Computed values

* Nb2PdSi2 in Immm, +1.5% uniaxial strain along [100], other dimensions held: PET-OMat-S (machine-learned potential) lowest Γ-point phonon frequency excluding acoustic modes (imaginary reported as negative) 107.4 cm-1